We ran r²SCAN on Hf2GaAl [Amm2] and found that its resistivity × MFP, worst axis is 20.8 ×10⁻¹⁶ Ω m². We ran r²SCAN on Sr2SiN2 [Cmce, orthorhombic] (remark: metallic, and in good metals electrons carry most of the heat) and found that its ratio of bulk modulus to shear modulus is 2.31, its vl is 5.12 km s⁻¹, its transverse elastic wave velocity vt is 2.68 km s⁻¹, its average elastic wave velocity vm is 3.00 km s⁻¹, its TD is 340 K and its amorphous limit of the lattice thermal conductivity is 0.84 W/(m K). When C28H24O4S4 [P-1, triclinic] is calculated with r2SCAN+rVV10, the C 2p orbital occupancy per atom is 2.8, the C 2p-band center vs. VBM (occupied states) is -5.24 eV, the H 1s orbital occupancy per atom is 0.7, the H 1s-band center vs. VBM (occupied states) is -6.03 eV, the O 2p orbital occupancy per atom is 4.5 and the O 2p-band center vs. VBM (occupied states) is -5.18 eV. When Rb2AsP2 [Fmmm, orthorhombic] is calculated with HSE, the theoretical energy gap is 1.16 eV. We ran r²SCAN on BaAgGa2Ge [Imm2, orthorhombic] and found that its colour parameter L* is 80, its a* is -2, its b* is 2 and its C* (CIELAB color) is 3. We ran r2SCAN+rVV10 on InHF [C2/m, monoclinic] and found that its nearest-neighbour H–H distance is 0.75 Å and its shortest In–F distance is 2.25 Å. We ran r2SCAN+U shifted to the HSE06 gap on MnAlO(PO4) [P21/c, monoclinic] and found that its threshold energy for direct absorption of 1 per micrometer is 6.00 eV, its theoretical absorption onset relative to the band gap is 1.15 eV, its threshold energy for direct absorption of 10 per micrometer is 7.81 eV, its α at 589 nm (direct transitions only) is 0.00 per μm and its photovoltaic efficiency limit of a 0.5 μm film from direct optical transitions is 0.0 %. When orthorhombic Ba2SiP4 is calculated with r2SCAN+rVV10, the volume is 25.9 A^3/atom. When Ba2HgF6 [Immm, orthorhombic] is calculated with r²SCAN, the me* along a is 0.69 m_0, the effective electron mass in the b direction is 0.88 m_0 and the effective mass of electrons along the crystallographic c axis is 1.0 m_0. When HoCo2In [Pmma, orthorhombic] is calculated with r²SCAN, the nearest-neighbour Co–Co distance is 2.42 Å, the shortest Ho–Co distance is 2.69 Å and the shortest Co–In distance is 2.79 Å. We ran r2SCAN+rVV10 on Y4Bi3Te [I4/mmm, tetragonal] and found that its Im ε_inter at ħω = 3 eV is 12 and its Im ε_inter at ħω = 5 eV is 9.3. We ran r²SCAN on Eu2Si2O7 [Pnma, orthorhombic] and found that its depth of the opposite-spin VBM below the overall VBM is 0.60 eV and its CBM offset between the two spin channels is 3.85 eV. We ran r²SCAN on Tl2TiGe3O9 [P63/m, hexagonal] and found that its Ge 4s orbital occupancy per atom is 0.5, its Ge 4s-band center vs. VBM (occupied states) is -7.61 eV, its Ge 4p orbital occupancy per atom is 1.0, its Ge 4p-band center vs. VBM (occupied states) is -4.53 eV, its O 2p orbital occupancy per atom is 5.0 and its O 2p-band center vs. VBM (occupied states) is -2.63 eV. We ran r2SCAN+U on Pr2ZnMnO6 [C2/m, monoclinic] and found that its Pr 5d orbital occupancy per atom is 1.2, its Pr 5d-band center vs. VBM (occupied states) is -2.79 eV, its Zn 3d orbital occupancy per atom is 9.9, its Zn 3d-band center vs. VBM (occupied states) is -4.49 eV, its Mn 3d orbital occupancy per atom is 4.8 and its Mn 3d-band center vs. VBM (occupied states) is -3.69 eV. We ran r2SCAN+rVV10 on Tl2TcBr4Cl2 [C2/m, monoclinic] and found that its volume is 28.3 A^3/atom. When Ag2PO4 [Fddd, orthorhombic] is calculated with r²SCAN, the average volume of silver atoms by Bader partitioning is 16.9 Å^3, the average volume of phosphorus atoms by Bader partitioning is 2.9 Å^3 and the average volume of oxygen atoms by Bader partitioning is 13.3 Å^3.